Calculated properties

ωB97M-V//PBE0-D3(BJ) run on gas-phase reaction GaMe2(iBu) → GaMe2 + iBu (remark: not checked against measurements) finished: ΔH_diss(298 K) of the bond = 302.6 kJ mol⁻¹, reaction Gibbs energy, ΔrG, at T = 298 K and p = 1 bar = 249 kJ mol⁻¹, reaction Gibbs energy, ΔrG, at T = 500 K and p = 1 bar = 211 kJ mol⁻¹, reaction Gibbs energy, ΔrG, at T = 700 K and p = 1 bar = 172 kJ mol⁻¹
r2SCAN with semicore states run on amorphous InGaZnO4 (cooled at 3 K/ps), O atom (bonded to 1 In and 2 Ga at 1.88 to 2.08 Å), defect-free, quenched sample 8 (remark: such values missed their lab check; a learned potential made the glass) finished: ¹⁷O quadrupole coupling C_Q (eQV_zz/h) = 5.53 MHz
harmonic transition-state theory on rev-vdW-DF2 run on the reaction Al(C2H5)Cl* → AlCl* + C2H5* on Al/Ir-terminated IrAl(110) (remark: this method missed its lab check on barriers) finished: log10(kf/s⁻¹) at 200 °C = 6.1, log10(kf/s⁻¹) at 300 °C = 7.1, log10(kf/s⁻¹) at 400 °C = 7.9, log10 of the reverse rate constant in s⁻¹ at 300 °C, per site at unit coverages = 5.4
HSE06 ΔSCF run on Al2O3/Si(001) stack, Al atom (bonded to 5 O at 1.80 to 1.96 Å; 3.9 Å into the amorphous Al2O3 from the interface) in a stack (remark: atoms' shifts narrowly missed their lab check; one small model of the interface; the frozen core made Al's shifts 12% off in test molecules) finished: EB − ⟨EB⟩ for Al 2p (average taken inside the amorphous Al2O3) = -0.21 eV
transition-state theory on r2SCAN+rVV10 run on H-covered Si(001)-2×1, strained by −1.5% in its plane, reaction SiCl2(g) + H* → SiHCl2* (insertion in a surface bond) at a surface Si atom, periodic surface cell, 2.29 nm² (remark: not checked against measurements) finished: log₁₀ of the rate of crossing the barrier from the gas, per free site, in s⁻¹, at p = 1 Torr and T = 400 °C = 1.4, log₁₀ of the rate of crossing the barrier from the gas, per free site, in s⁻¹, at p = 1 Torr and T = 600 °C = 1.4, log₁₀ of the rate of crossing the barrier from the gas, per free site, in s⁻¹, at p = 1 Torr and T = 800 °C = 1.5, log₁₀ of the rate of crossing the barrier from the gas, per free site, in s⁻¹, at p = 1 Torr and T = 1000 °C = 1.6, lg(k/s⁻¹), adsorbed state → TS, at 400 °C = 8.6, lg(k/s⁻¹), adsorbed state → TS, at 600 °C = 9.4
r2SCAN ΔSCF on r2SCAN+rVV10 geometries run on clean (110)-oriented NiAl surface, O atom (bonded to 2 O) of intact adsorbed O3, surface concentration Γ = 1.08 nm⁻² (remark: not checked against measurements; at best metastable, as a reacted form is lower) finished: core-level O 1s binding-energy shift (relative to O bonded to 2 O in gaseous O3, after adding the adsorbate-free surface's work function) = -10.42 eV, initial-state part of the O 1s shift (relative to O bonded to 2 O in gaseous O3, after adding the adsorbate-free surface's work function) = -4.93 eV, final-state (screening) part of the O 1s shift (relative to O bonded to 2 O in gaseous O3, after adding the adsorbate-free surface's work function) = -5.49 eV
r2SCAN+rVV10 run on initially bare InP(110), after adsorbing 12.2 H per nm², 1.47 nm² cell (remark: a rebuilt layer, which a real surface needn't reach; from a provisional projection) finished: back-bond strength as mean ICOHP before modification, In–P bonds that stay intact at surface In bonding to 1 added H = -4.78 eV, mean ICOHP of the intact In–P back bonds after modification, for surface In bonded to 1 added H = -4.28 eV
HSE06 ΔSCF on r2SCAN+rVV10 geometries run on amorphous SiO2 with 4.1 F per nm², surface O atom (bonded to Si, and to C of the adsorbate; 1.1 Å below the adsorbate-free surface's top heavy atom) beside reacted MeCHO (inserted into a surface Si-O bond), coverage 0.69 per nm² (remark: its lab check passed, but had no case like this; one small patch, and a learned potential made the glass; the surface is metastable, as it has a lower form; other products may be lower) finished: O 1s binding energy (referenced to the vacuum level of the adsorbate-free surface, calibrated to one measured line) = 538.53 eV, O 1s BE shift from the substrate signal = -0.27 eV
r²SCAN run on interstitial hydrogen in amorphous indium gallium zinc oxide (In:Ga:Zn = 3:1:2), one H–Zn bond (1.92 Å) and one H–In bond (1.97 Å), first O neighbour of H at 2.37 Å, defect in the 0 charge state (remark: a learned potential made the glass) finished: net Bader charge of H = -0.22 e
ωB97X-D3(BJ) run on gaseous Hhfac⁻, doublet, anion of: hexafluoroacetylacetone (enol) finished: Hirshfeld charge of the O atom with no attached H = -0.35 e, least positive Hirshfeld spin population of any fluorine atom = 0.01, max. Hirshfeld spin on any one F atom = 0.02, lowest Hirshfeld spin population on one C atom that bears no H = 0.05, highest Hirshfeld spin population on one C atom that bears no H = 0.31, Hirshfeld ρs(OH group) = 0.12
r2SCAN+rVV10 run on octafluorocyclobutane adsorbed on bare TiN(100), molecularly adsorbed at 0.86 per nm² (remark: this method missed its lab check; at best metastable, as a reacted form is lower in r2SCAN+rVV10) finished: electronic adsorption energy ΔE_ads, exothermic negative = -0.51 eV
HSE06 ΔSCF on r2SCAN+rVV10 geometries run on clean α-Al2O3(0001) surface, P atom (bonded to 3 H, and to Al of the surface) of intact adsorbed PH3, surface concentration Γ = 0.73 nm⁻² (remark: its lab check passed, but had no case like this) finished: P 2p3/2 binding energy (referenced to the vacuum level of the adsorbate-free surface, calibrated to one measured line) = 137.82 eV
HSE06-D3(BJ)//r2SCAN+rVV10 run on Si0.5Ge0.5(100) 2×1 with a single H bonded to each dimer atom, etch step (*Si)2(*SiH)GeF + HF(g) → (*Si)2GeF2 + *SiH2 (HF breaking the Ge-Si dimer bond), one Ge at the site coordinated before the step to F at 1.76 Å and Si at 2.40, 2.41 and 2.45 Å, 1.22 nm² simulation cell (remark: r2SCAN+rVV10 missed its lab check on barriers; one random arrangement of the alloy) finished: reaction barrier with respect to the adsorbed reactant = 1.62 eV, transition-state energy relative to the separated reactants = 1.22 eV, reverse reaction barrier = 1.78 eV
r2SCAN ΔSCF on r2SCAN+rVV10 geometries run on clean (110)-oriented RuAl surface, C atom (bonded to 2 H and 2 C) of intact adsorbed CpH, surface concentration Γ = 1.00 nm⁻² (remark: not checked against measurements) finished: core-level C 1s binding-energy shift (relative to C bonded to 2 H and 2 C in gaseous CpH, after adding the adsorbate-free surface's work function) = -1.83 eV, initial-state part of the C 1s shift (relative to C bonded to 2 H and 2 C in gaseous CpH, after adding the adsorbate-free surface's work function) = 0.83 eV, final-state (screening) part of the C 1s shift (relative to C bonded to 2 H and 2 C in gaseous CpH, after adding the adsorbate-free surface's work function) = -2.66 eV
a collision-limit estimate on ωB97M-V//PBE0-D3(BJ) run on the gas-phase reaction PCl5 → PCl4 + Cl (remark: not checked against measurements) finished: log10 of the upper-bound first-order rate constant (s⁻¹) in the high-pressure limit at 200 °C = -7.4, log10 of the upper-bound first-order rate constant (s⁻¹) in the high-pressure limit at 300 °C = -2.9, log10 of the upper-bound first-order rate constant (s⁻¹) in the high-pressure limit at 400 °C = 0.2
rev-vdW-DF2 run on subsurface interstitial O under the Si-terminated MnP-type RhSi(011) surface, axes b < a < c, 1.3 O atoms/nm², most stable site 2.15 to 4.3 Å deep (remark: this method missed its lab check on pure metals; a whole plane shifted sideways, so it may depend on the slab's size) finished: absorption energy E_abs (O from gaseous H2O minus H2, negative values exothermic) = 2.07 eV, energy with respect to surface-adsorbed O = 1.95 eV
r²SCAN run on amorphous mixed oxide of indium, gallium and zinc in the atomic proportions 1:1:4, In atom (bonded to 5 O; to 6 O without the defect; 2.55 Å from the defect) at an O vacancy holding two H (charge 0; as two H on metals; the missing O was bonded to 1 In and 3 Zn; nearest metals Zn at 1.9 Å, Zn at 2.1 Å, Zn at 2.3 Å, In at 2.6 Å and Zn at 3.1 Å) (remark: such values missed their lab check, which had only other elements; a learned potential made the glass) finished: ¹¹⁵In C_Q = 139 MHz, asymmetry ηQ of the quadrupole coupling tensor = 0.71
r2SCAN+rVV10//rev-vdW-DF2 run on CHC-covered Co/Si-terminated CoSi(100), cell cross-section 1.17 nm^2 (remark: not checked against measurements; the surface itself rearranges; the slab's lower magnetic state isn't used) finished: E_f per adsorbate at 6.0 nm⁻² (average, referenced to CH4(g) and H2(g)) = 3.56 eV, E_f per adsorbate at 6.8 nm⁻² (average, referenced to CH4(g) and H2(g)) = 3.62 eV, E_f per adsorbate at 7.7 nm⁻² (average, referenced to CH4(g) and H2(g)) = 3.74 eV, E_f per adsorbate at 9.4 nm⁻² (average, referenced to CH4(g) and H2(g)) = 3.99 eV, E_f per adsorbate at 10.2 nm⁻² (average, referenced to CH4(g) and H2(g)) = 4.04 eV
r²SCAN run on tetragonal MgF2, S_F center finished: no. of unpaired electrons for defect charge +4 = 1, no. of unpaired electrons for defect charge +3 = 0.0, no. of unpaired electrons for defect charge +2 = 1, no. of unpaired electrons for defect charge +1 = 0.0, no. of unpaired electrons for defect charge 0 = 1, no. of unpaired electrons for defect charge -1 = 0.0
PBE0-D3(BJ)//ωB97X-D3(BJ) run on O atom loss from gaseous GeO2 to form GeO (remark: not checked against measurements) finished: BDE at 0 K = 2.92 eV
r2SCAN+rVV10 run on a free-standing (111) film of 5 cation layers cut from monoclinic (P21/c) HfO2, with 3 NH3 taken up on each face per 49 Å² cell (remark: the same calculation in HSE06 missed its lab check; sensitive to the arrangement of H; the k-mesh can miss a band edge) finished: ionisation potential from the bulk valence band maximum averaged over the two faces = 4.47 eV
r2SCAN+rVV10//rev-vdW-DF2 run on the reaction SiHCl2* → SiCl2* + H* on Ru(0001) (remark: not checked against measurements) finished: energy change of the surface reaction, each species adsorbed on its own = -0.12 eV
r2SCAN+rVV10 with PBEsol's Born charges and ε∞ run on TiO2 in its anatase form, (001) thin film, +0.5% in-plane biaxial strain, I41/amd, ideal anatase setting with a ≤ b, single domain, clamped cell, 0 K (remark: this method missed its lab check) finished: avg. static dielectric constant κ = 52.6, static k value in the film thickness direction = 27.5, total (electronic + ionic) dielectric constant along a = 65.2, εb(0) = 65.2, static permittivity εc = 27.5
a collision-limit estimate on PBE0-D3(BJ) run on the gas-phase reaction LaCl2(NMe2) → LaCl2 + NMe2 (remark: not checked against measurements) finished: log10 of the upper-bound first-order rate constant (s⁻¹) in the high-pressure limit at 200 °C = -20.4, log10 of the upper-bound first-order rate constant (s⁻¹) in the high-pressure limit at 300 °C = -13.5, log10 of the upper-bound first-order rate constant (s⁻¹) in the high-pressure limit at 400 °C = -8.7